DFT results

HSE06 run on ZnIn2S2TeSe [P1] (remark: doubtful: it includes the strain energy of another functional's geometry) finished: formation energy referenced to the P1 phases of ZnIn2S2Se2 and ZnIn2S2Te2 = 2.497 meV/atom